Within HSE06+D3, triclinic niobium trisulfide is found to have a net magnetization of 0.00 μB per atom.